{"compound": "gaseous BMeF⁻", "system": "singlet, anion of: fluoro(methyl)boron", "method": "ωB97X-D3(BJ)", "boron–carbon distance [angstrom]": 1.621, "boron–fluorine distance [angstrom]": 1.393, "θ(C–B–F) [°]": 106}
{"compound": "gaseous BMe(NH2)⁻", "system": "singlet, anion of: amido(methyl)boron", "method": "ωB97X-D3(BJ)", "remark": "more diffuse functions might bind the anion more", "boron–carbon distance [angstrom]": 1.611, "boron–nitrogen distance [angstrom]": 1.424, "θ(C–B–N) [°]": 111}
{"compound": "gaseous BMe(NH2)", "system": "name: amido(methyl)boron", "method": "ωB97X-D3(BJ)", "boron–carbon distance [angstrom]": 1.567, "boron–nitrogen distance [angstrom]": 1.386, "θ(C–B–N) [°]": 127}
{"compound": "gaseous BEtCl2", "method": "PBE0-D3(BJ)", "B-L bond length (L bound through C) [angstrom]": 1.556, "B-L bond length (L bound through Cl) [angstrom]": 1.749, "IAO charge on the central B [e]": 0.24, "atoms-in-molecules (AIM) charge of the central B atom [e]": 2.02}
{"compound": "B(CH3)3 + HCOOH → B(CH3)2(OCHO) + CH4 protolysis transition state in the gas phase", "system": "singlet path", "method": "ωB97X-D3(BJ)", "bond-breaking B···C distance [angstrom]": 1.82, "B-C Mayer bond order (breaking bond)": 0.73, "bond-breaking H···O distance [angstrom]": 1.27, "H-O Mayer bond order (breaking bond)": 0.41, "forming B–O bond length [angstrom]": 1.58, "MBO(B···O) for the bond being formed": 0.82}
{"compound": "gaseous BMe2(NEtMe)⁺", "system": "doublet, cation of: (ethylmethylamino)dimethylborane", "method": "ωB97X-D3(BJ)", "B–C interatomic distance (central atom to ligand) [angstrom]": 1.555, "boron–nitrogen distance [angstrom]": 1.509, "C–B–C angle [°]": 127, "smallest C–B–N bond angle [°]": 116, "maximum C–B–N valence angle [°]": 117}
{"compound": "entrance-channel complex of the gas-phase Co(CH2CHCH2)(CO)3 + BH3 → CoH(CO)3 + BH2CH2CHCH2 exchange reaction", "system": "singlet", "method": "ωB97X-D3(BJ)", "r(B–C) for the bond made in the reaction [angstrom]": 3.18, "boron-carbon bond order from Mayer analysis for the bond that the reaction forms": 0.00}
{"compound": "intermediate formed when Rh(CH2CHCH2)(CO)2 undergoes gas-phase ligand exchange with BH3 to yield RhH(CO)2 and BH2CH2CHCH2", "system": "singlet, with both the old and the new bonds", "method": "ωB97X-D3(BJ)", "r(B–C) for the bond made in the reaction [angstrom]": 1.62, "boron-carbon bond order from Mayer analysis for the bond that the reaction forms": 1.02}
{"compound": "gaseous BMeBr2⁻", "system": "doublet, anion of: dibromo(methyl)borane", "method": "ωB97X-D3(BJ)", "boron–carbon distance [angstrom]": 1.592, "B–Br interatomic distance (central atom to ligand) [angstrom]": 2.042, "Br–B–Br angle [°]": 111, "θ(Br–B–C) [°]": 113}
{"compound": "gaseous BMe2(NCO)", "system": "name: (isocyanato)dimethylborane", "method": "ωB97X-D3(BJ)", "B–C interatomic distance (central atom to ligand) [angstrom]": 1.569, "boron–nitrogen distance [angstrom]": 1.442, "C–B–C angle [°]": 123, "smallest C–B–N bond angle [°]": 118, "maximum C–B–N valence angle [°]": 120}
{"compound": "gaseous BEt2Cl⁺", "system": "doublet, cation of: chlorodiethylborane", "method": "ωB97X-D3(BJ)", "B–C interatomic distance (central atom to ligand) [angstrom]": 1.640, "boron–chlorine distance [angstrom]": 1.677, "C–B–C angle [°]": 108, "θ(C–B–Cl) [°]": 126}
{"compound": "gaseous BMe(AsH3)⁻", "system": "doublet, anion of: (arsine)(methyl)boron", "method": "ωB97X-D3(BJ)", "remark": "the ion is at best metastable", "boron–carbon distance [angstrom]": 1.606, "boron–arsenic distance [angstrom]": 2.155, "θ(As–B–C) [°]": 109}
{"compound": "gaseous B(CH2SiMe3)Cl2⁻", "system": "doublet, anion of: dichloro(trimethylsilylmethyl)borane", "method": "ωB97X-D3(BJ)", "remark": "the ion is at best metastable", "B–C interatomic distance (central atom to ligand) [angstrom]": 1.604, "B–Cl interatomic distance (central atom to ligand) [angstrom]": 1.877, "smallest C–B–Cl bond angle [°]": 113, "maximum C–B–Cl valence angle [°]": 114, "Cl–B–Cl angle [°]": 110}
{"compound": "gaseous BMe", "system": "name: methylboron", "method": "ωB97X-D3(BJ)", "boron–carbon distance [angstrom]": 1.538}
{"compound": "TS of the silylation B(CH3)3(g) + SiH4(g) → CH3B(CH3)SiH3(g) + CH4(g)", "system": "singlet path", "method": "ωB97X-D3(BJ)", "bond-breaking B···C distance [angstrom]": 1.80, "B-C Mayer bond order (breaking bond)": 0.71, "bond-breaking H···Si distance [angstrom]": 1.93, "H-Si Mayer bond order (breaking bond)": 0.27, "forming B–Si bond length [angstrom]": 2.09, "MBO(B···Si) for the bond being formed": 0.70}
{"compound": "gaseous BMe3(PMe3)", "method": "PBE0-D3(BJ)", "B-L bond length (L bound through C) [angstrom]": 1.625, "B-L bond length (L bound through P) [angstrom]": 1.961, "IAO charge on the central B [e]": -0.06, "atoms-in-molecules (AIM) charge of the central B atom [e]": 1.80}